| compound | symmetry | case | functional | remark | result | measured |
|---|---|---|---|---|---|---|
| BaSrY2Se6 | Cm | - | DFT (r2SCAN) | - | density 4.443 g/cm³; mean distance to the nearest neighbour 2.774 Å; lattice constant a 15.32 Å; lattice constant b 5.601 Å; lattice constant c 7.955 Å; β of the conventional cell 106.3 ° | - |
| Nb3Al2 | P4/mbm | - | DFT (PBEsol) | - | density 6.576 g/cm³; mean distance to the nearest neighbour 2.589 Å; lattice constant a 6.960 Å; lattice constant c 3.469 Å; mean distance from the Al site to its first shell of neighbours 2.481 Å | - |
| NaRbSe | P4/nmm | - | hybrid DFT (HSE06) | - | density 2.976 g/cm³; mean distance to the nearest neighbour 2.958 Å; lattice constant a 5.010 Å; lattice constant c 8.334 Å; mean distance from the Rb site to its 4 nearest neighbours 3.345 Å | - |
| AgScSe2 | R-3m | - | DFT (r2SCAN) | - | density 5.859 g/cm³; mean distance to the nearest neighbour 2.767 Å; lattice constant a 3.930 Å; lattice constant c 19.75 Å; mean distance from the Sc site to its 6 nearest neighbours 2.729 Å | AgScSe2 (orthorhombic, AgErSe2 type, P212121): density = 5.33 g/cm³ (X-ray density) |
| Mg3ZnS4 | P4/mmm | - | DFT (r2SCAN) | - | density 3.217 g/cm³; mean distance to the nearest neighbour 2.558 Å; lattice constant a 3.651 Å; lattice constant c 10.32 Å; mean distance from the S site to its 6 nearest neighbours 2.581 Å | - |
| Ta2Tl | I4/mmm | - | DFT (r2SCAN) | - | density 16.09 g/cm³; mean distance to the nearest neighbour 2.875 Å; lattice constant a 3.511 Å; lattice constant c 9.481 Å; mean distance from the Ta site to its 9 nearest neighbours 2.924 Å | - |
| Ga2Al2BP5 | R3m | - | DFT (r2SCAN) | - | density 3.187 g/cm³; mean distance to the nearest neighbour 2.242 Å; lattice constant a 3.747 Å; lattice constant c 46.16 Å; mean distance from the P site to its first shell of neighbours 2.297 Å | - |
| TiZr3Nb2N6 | P-6m2 | - | DFT (r2SCAN) | - | density 7.355 g/cm³; mean distance to the nearest neighbour 2.214 Å; lattice constant a 3.064 Å; lattice constant c 16.42 Å; mean distance from the Ti site to its 6 nearest neighbours 2.170 Å | - |
| Ge3N4 | I-43d | - | DFT (r2SCAN) | - | density 5.772 g/cm³; mean distance to the nearest neighbour 1.845 Å; lattice constant a 6.806 Å; mean distance from Ge to its 8 nearest neighbours 2.514 Å | Ge3N4 (phase not stated): density = 5.2 g/cm³ |
| KZn2Cd2As3 | R-3m | - | DFT (r2SCAN) | - | density 5.276 g/cm³; mean distance to the nearest neighbour 2.658 Å; lattice constant a 4.428 Å; lattice constant c 34.45 Å; mean distance from the Zn site to its 4 nearest neighbours 2.687 Å | - |
| L12 Ni3Co | Pm-3m | - | DFT (r2SCAN) | doubtful | density 9.192 g/cm³ | - |
| Cd2InN | P63/mmc | - | DFT (r2SCAN) | - | density 7.698 g/cm³; mean distance to the nearest neighbour 2.549 Å; lattice constant a 3.440 Å; lattice constant c 14.89 Å; mean distance from the Cd site to its 3 nearest neighbours 2.335 Å | - |
| B3 BeTe | - | - | DFT (r2SCAN) | - | density 4.997 g/cm³; mean distance to the nearest neighbour 2.452 Å; lattice constant a 5.663 Å; shortest distance from Be to another atom 2.452 Å | density = 5.09 g/cm³ (zincblende, calculated density), a = 5.626 Å (sphalerite, 298 K) |
| ZrMo2C2 | Immm | - | DFT (r2SCAN) | - | density 7.592 g/cm³; mean distance to the nearest neighbour 2.154 Å; lattice constant a 3.154 Å; lattice constant b 4.185 Å; lattice constant c 10.18 Å; mean distance from the Mo site to its 4 nearest neighbours 2.119 Å | - |
| Pt5Pb3 | Cmmm | - | DFT (r2SCAN) | - | density 17.44 g/cm³; mean distance to the nearest neighbour 2.825 Å; lattice constant a 7.450 Å; lattice constant b 8.564 Å; lattice constant c 4.767 Å; mean distance from the Pt site to its first shell of neighbours 3.038 Å | - |
| Cs2CaCdBi2 | P-4m2 | - | DFT (r2SCAN) | - | density 5.553 g/cm³; mean distance to the nearest neighbour 3.428 Å; lattice constant a 5.219 Å; lattice constant c 9.180 Å; mean distance from the Bi site to its 4 nearest neighbours 3.155 Å | - |
| Mg3NiO4 | Pm-3m | +3% axial strain in the [110] direction | hybrid DFT (HSE06) | - | density 4.338 g/cm³; mean distance to the nearest neighbour 2.078 Å; shortest distance from Mg to its first shell of neighbours 2.078 Å; longest distance from Mg to its first shell of neighbours 2.123 Å; mean transverse strain -0.584 % | - |
| CaAg2SiS4 | I-42m | - | DFT (r2SCAN) | - | density 3.727 g/cm³; mean distance to the nearest neighbour 2.312 Å; lattice constant a 6.035 Å; lattice constant c 10.08 Å; mean distance from the Ca site to its 4 nearest neighbours 2.784 Å | - |
| Ca2AgAlS4 | I-42m | - | DFT (r2SCAN) | - | density 2.745 g/cm³; mean distance to the nearest neighbour 2.421 Å; lattice constant a 6.018 Å; lattice constant c 11.47 Å; mean distance from Ca to its 4 nearest neighbours 2.691 Å | - |
| In2AlGaSbAs3 | Cm | - | DFT (r2SCAN) | - | density 5.158 g/cm³; mean distance to the nearest neighbour 2.529 Å; lattice constant a 14.01 Å; lattice constant b 4.254 Å; lattice constant c 7.376 Å; β of the conventional cell 99.68 ° | - |
| AgMgAlTe3 | Cm | - | DFT (r2SCAN) | - | density 4.713 g/cm³; mean distance to the nearest neighbour 2.669 Å; lattice constant a 14.85 Å; lattice constant b 4.428 Å; lattice constant c 6.443 Å; β of the conventional cell 115.6 ° | - |
| Mn2AlSi | I4mm | - | DFT (r2SCAN) | - | density 5.379 g/cm³; mean distance to the nearest neighbour 2.395 Å; lattice constant a 2.700 Å; lattice constant c 13.97 Å; mean distance from the Si site to its 10 nearest neighbours 2.586 Å | - |
| YIn2SbTe6 | Pm | - | r²SCAN+rVV10 | - | density 6.023 g/cm³; mean distance to the nearest neighbour 2.922 Å; lattice constant a 7.627 Å; lattice constant b 4.225 Å; lattice constant c 10.52 Å; β of the conventional cell 101.3 ° | - |
| Na2GeBr3Cl | Amm2 | - | hybrid DFT (HSE06) | - | density 3.170 g/cm³; mean distance to the nearest neighbour 2.793 Å; lattice constant a 4.110 Å; lattice constant b 11.65 Å; lattice constant c 8.617 Å; mean distance from Br to its 4 nearest neighbours 2.936 Å | - |
| CsRbSi2H4 | P1 | - | DFT (r2SCAN) | - | density 2.271 g/cm³; mean distance to the nearest neighbour 1.902 Å; lattice constant a 5.548 Å; lattice constant b 6.297 Å; lattice constant c 6.595 Å; mean distance from Rb to its 5 nearest neighbours 3.027 Å | - |
| YRhP | P-62m | - | DFT (r2SCAN) | - | density 7.213 g/cm³; mean distance to the nearest neighbour 2.639 Å; lattice constant a 6.689 Å; lattice constant c 3.971 Å; mean distance from the Rh site to its 12 nearest neighbours 2.872 Å | - |
| HgPb3S2Te2 | Cm | - | DFT (PBEsol) | - | density 7.307 g/cm³; mean distance to the nearest neighbour 2.844 Å; lattice constant a 8.310 Å; lattice constant b 4.787 Å; lattice constant c 13.34 Å; β of the conventional cell 102.0 ° | - |
| ZrTiNSe | R3m | - | DFT (PBEsol) | - | density 6.818 g/cm³; mean distance to the nearest neighbour 2.294 Å; lattice constant a 3.299 Å; lattice constant c 17.99 Å; mean distance from the N site to its 6 nearest neighbours 2.206 Å | - |
| SrPbF6 | R-3 | - | DFT (PBEsol) | doubtful | density 3.955 g/cm³; lattice constant a 6.196 Å; lattice constant c 15.48 Å | - |
| LuYO3 | P21/m | - | DFT (r2SCAN) | - | density 6.442 g/cm³; mean distance to the nearest neighbour 2.165 Å; lattice constant a 5.430 Å; lattice constant b 3.702 Å; lattice constant c 8.044 Å; β of the conventional cell 96.16 ° | - |
| LiZrNO | Pmmn | - | hybrid DFT (HSE06) | - | density 4.899 g/cm³; mean distance to the nearest neighbour 2.142 Å; lattice constant a 3.210 Å; lattice constant b 4.299 Å; lattice constant c 6.297 Å; mean distance from the Zr site to its 6 nearest neighbours 2.168 Å | - |
| Li4CaAs2 | R-3m | - | DFT (PBEsol) | - | density 2.941 g/cm³; mean distance to the nearest neighbour 2.621 Å; lattice constant a 4.319 Å; lattice constant c 22.82 Å; mean distance from the As site to its 10 nearest neighbours 2.784 Å | - |